HISS gives LaSm3N4 (Pm-3m, no. 221) (-3.6% uniaxial strain along [110]) a largest local spin magnetic moment μ_spin of 4.947 μ_B.
HSE06+D3 predicts that C6H14Cl4CoN2 (P2_1/c, no. 14) has a largest local spin magnetic moment μ_spin of 2.640 μ_B.
r²SCAN0 predicts that BaFeS2O8 (P-3m1, no. 164) (-0.75% uniaxial strain along [0001]) has a largest local spin magnetic moment μ_spin of 3.676 μ_B.
r²SCAN gives Na3Mn2BiO6 (C2) (+2.25% biaxial strain in the (001) plane) a largest local spin magnetic moment μ_spin of 3.683 μ_B and an avg. in-plane stress (+ = tension) of 5.301 GPa.
GGA-PBEsol gives Cs3MnO4 (I-42m) a largest local spin magnetic moment μ_spin of 1.584 μ_B.
HSE12s gives Cr2Se2ClI (Pmm2, no. 25) (+3% biaxial strain in the (001) plane) a largest local spin magnetic moment μ_spin of 3.234 μ_B.
r²SCANh predicts that BaOsF6 (R-3m) has a largest local spin magnetic moment μ_spin of 1.231 μ_B.
BEEF-vdW predicts that TiCo (Pm-3m) (-3.6% uniaxial strain along [111], other dimensions held) (remark: doubtful) has a largest local spin magnetic moment μ_spin of 0.898 μ_B and a ΔE vs. the undeformed cell of 15.82 meV/atom.
r²SCAN predicts that Cs2LiFeCl6 (Fm-3m, no. 225) (remark: not the ground state) has a largest local spin magnetic moment μ_spin of 4.011 μ_B.
GGA-PBEsol gives InFeB2O6 (R-3, no. 148) (spins 120° spiral) a largest local spin magnetic moment μ_spin of 4.002 μ_B and a total energy with respect to the ferromagnetically initialised state of -44.31 meV per Fe atom.
HSE predicts that Cs2RuCl5Br (I4mm, no. 107) (+1.5% uniaxial strain along [100]) has a largest local spin magnetic moment μ_spin of 1.657 μ_B.
GGA-PBEsol gives InMnGaCl6 (P312, no. 149) (spins alternating (10-10) planes) a largest local spin magnetic moment μ_spin of 4.275 μ_B and an energy relative to the FM-initialized state of -2.74 meV per Mn atom.